First-principles data

With SCAN+rVV10, we obtain for Al3N2P (Cmc21) (remark: doubtful) a hole mass (harmonic mean over directions) of 0.970 m_e.

Calculations on orthorhombic cesium thallium iodide Cs2TlI3 (No. 71) with LDA yield a hole mass (harmonic mean over directions) of 1.385 m_e.

Calculations on Hg2Mg5S7 (I-4m2) with PBEsol yield a hole mass (harmonic mean over directions) of 0.650 m_e, a shear modulus (Hill average) of 17.24 GPa, a Young's modulus (Hill average) of 47.07 GPa, an elastic constant C11 of 87.79 GPa and an elastic constant C12 of 36.70 GPa.

With r2SCAN, we obtain for tetragonal francium rubidium tantalum telluride FrRb2TaTe4 (No. 111) (P222 order with 67% unlike pairs) a hole mass (harmonic mean over directions) of 1.007 m_e and an energy relative to the I-42m order of 7.153 meV/atom.

Calculations on hexagonal rubidium beryllium arsenide RbBeAs (No. 194) with mBEEF yield a hole mass (harmonic mean over directions) of 0.359 m_e.

With r²SCAN+D3(BJ), we obtain for monoclinic C10H10Br2O2 (No. 9) (at 2 GPa) a hole mass (harmonic mean over directions) of 2.083 m_e.

With PBEsol, we obtain for trigonal Zn6SSeTe4 (No. 156) a hole mass (harmonic mean over directions) of 0.231 m_e.

Calculations on orthorhombic Sb2TeO6 (No. 64) with r2SCAN (remark: doubtful: it relaxed to a cell whose proportions differ from the given one's by over 8%) yield a hole mass (harmonic mean over directions) of 1.561 m_e and a median energy of the optical transitions of 7.152 eV.

With WC, we obtain for tetragonal ordered ZnSe0.2Te0.8 (No. 82) a hole mass (harmonic mean over directions) of 0.187 m_e.

Calculations on parawollastonite-type cadmium metasilicate (-1% uniaxial strain along [010]) with HSE06 (remark: doubtful) yield a hole mass (harmonic mean over directions) of 5.750 m_e.

Calculations on tetragonal copper gallium chloride CuGaCl4 (No. 82) with HSE06 (remark: doubtful) yield a hole mass (harmonic mean over directions) of 7.380 m_e.

Calculations on hexagonal sodium niobium sulfide NaNbS2 (No. 187) (-3% biaxial strain in the (0001) plane, other dimensions held) with r2SCAN yield a hole mass (harmonic mean over directions) of 0.705 m_e, an energy relative to the unstrained cell of 24.32 meV/atom and a mean in-plane stress, positive in tension of -7.691 GPa.

With r2SCAN, we obtain for monoclinic scandium sesquioxide (No. 12) (+2.4% shear strain between [001] and [010]) a hole mass (harmonic mean over directions) of 2.480 m_e, an energy relative to the unstrained cell of 1.527 meV/atom and a shear stress of 1.670 GPa.

Calculations on triclinic C6H6N4O2 (No. 2) (+3% biaxial strain in the (001) plane, other dimensions held) with r²SCAN+D3(BJ) (remark: doubtful) yield a hole mass (harmonic mean over directions) of 4.843 m_e.

With GLLB-SC, we obtain for an atomically thin sheet of stannic sulfide a hole mass (harmonic mean over directions) of 0.504 m_e.

Calculations on KAlSe2 (C2/c) (on the lattice of KFeSe2) with PBEsol yield a hole mass (harmonic mean over directions) of 0.720 m_e.